{"formula": "monoclinic FeTiV4O12 (iron titanium vanadium oxide)", "sg": "C2", "xc": "r2SCAN+U", "total magnetic moment per atom [μB/atom]": 0.00}
{"formula": "EuScAs", "sg": "I4/mmm", "xc": "r²SCAN", "total magnetic moment per atom [μB/atom]": 2.70}
{"formula": "orthorhombic Mn3Pt4Au intermetallic", "sg": "Pmmm", "xc": "r²SCAN", "total magnetic moment per atom [μB/atom]": 0.57}
{"formula": "monoclinic O9 Rh1 Se3", "sg": "Cc", "xc": "r²SCAN", "total magnetic moment per atom [μB/atom]": 0.08}
{"formula": "MnH2I5", "sg": "P1", "xc": "r2SCAN+U+rVV10", "total magnetic moment per atom [μB/atom]": 0.00}
{"formula": "half-Heusler MnPdSb", "xc": "r²SCAN", "total magnetic moment per atom [μB/atom]": 1.40, "expt.": "saturation moment per atom = 1.32 μB (C1b)"}
{"formula": "monoclinic BaCu2RhF8 (barium copper rhodium fluoride)", "sg": "C2/m", "xc": "r²SCAN", "total magnetic moment per atom [μB/atom]": 0.08}
{"formula": "monoclinic C6H16Cu2F4N2O6P2", "sg": "P21/c", "xc": "r2SCAN+rVV10", "total magnetic moment per atom [μB/atom]": 0.03}
{"formula": "orthorhombic CsGdZnTe3 (cesium gadolinium zinc telluride)", "sg": "Cmcm", "xc": "r2SCAN+rVV10", "total magnetic moment per atom [μB/atom]": 0.00}
{"formula": "trigonal Eu1 H1 Ni1 Sb1", "sg": "P3m1", "xc": "r²SCAN", "total magnetic moment per atom [μB/atom]": 0.00}
{"formula": "RbPb2PuBr8", "sg": "P2/m", "xc": "r2SCAN+U", "total magnetic moment per atom [μB/atom]": 0.42}
{"formula": "tetragonal LaCrFeP2 (lanthanum chromium iron phosphide)", "sg": "I-4m2", "xc": "r²SCAN", "total magnetic moment per atom [μB/atom]": 0.74}
{"formula": "tetragonal Cr1 O6 Pt1 Sb1", "sg": "P42nm", "xc": "r2SCAN+U", "total magnetic moment per atom [μB/atom]": 0.00}
{"formula": "orthorhombic Cl6 O2 Os2 Pb1", "sg": "Immm", "xc": "r2SCAN+rVV10", "total magnetic moment per atom [μB/atom]": 0.00}
{"formula": "tetragonal KPu2F6 (potassium plutonium fluoride)", "sg": "I4/mmm", "xc": "r²SCAN", "total magnetic moment per atom [μB/atom]": 0.00}
{"formula": "tetragonal Cr2MnAl intermetallic", "sg": "P4mm", "xc": "r²SCAN", "total magnetic moment per atom [μB/atom]": 0.75}
{"formula": "Li2Pb3PuS6", "sg": "C2/m", "xc": "r²SCAN", "total magnetic moment per atom [μB/atom]": 0.00}
{"formula": "Rh2CrSi", "sg": "Cmcm", "xc": "r²SCAN", "total magnetic moment per atom [μB/atom]": 0.00}
{"formula": "CsPbCrF6", "sg": "Imma", "xc": "r2SCAN+U", "total magnetic moment per atom [μB/atom]": 0.00}
{"formula": "triclinic Mn22GaC6 (manganese gallium carbide)", "sg": "P-1", "xc": "r²SCAN", "total magnetic moment per atom [μB/atom]": 0.00}
{"formula": "tetragonal Sc4NiRu intermetallic", "sg": "P4/mmm", "xc": "r²SCAN", "total magnetic moment per atom [μB/atom]": 0.00}
{"formula": "cubic Yb2O3 (ytterbium oxide)", "sg": "Ia-3", "xc": "r²SCAN", "total magnetic moment per atom [μB/atom]": 0.20}
{"formula": "NH4VP2O7", "sg": "P21/c", "xc": "r2SCAN+U", "total magnetic moment per atom [μB/atom]": 0.13}
{"formula": "monoclinic Ce3Pa2PuP6 (cerium protactinium plutonium phosphide)", "sg": "C2/m", "xc": "r²SCAN", "total magnetic moment per atom [μB/atom]": 0.00}